Calculated properties

| crystal | case | theory | magnetic moment within the Mo's atomic spheres (at 14.41 fs) [μB] | magnetic moment within the Mo's atomic spheres (at 26.91 fs) [μB] | magnetic moment within the Mo's atomic spheres (at 43.68 fs) [μB] | magnetic moment within the Mo's atomic spheres (at 62.7 fs) [μB] | magnetic moment within the Mo's atomic spheres (at 80.9 fs) [μB] | magnetic moment within the Mo's atomic spheres (at 106.01 fs) [μB] |
|---|---|---|---|---|---|---|---|---|
| initially bare Mo(110), then modified (added S: 3.6 per nm²) | recoil ejection of Mo from the surface, kick along the outward normal to the Mo atom, which has 10 Mo-Mo and 1 Mo-S bonds to the surface and lies 1.68 Å below the highest atom, 0.84 nm² cell at 0 K, one trajectory after a recoil of 8.081 eV | r²SCAN molecular dynamics | 0.00 | 1.92 | 2.98 | 3.76 | 4.11 | 4.34 |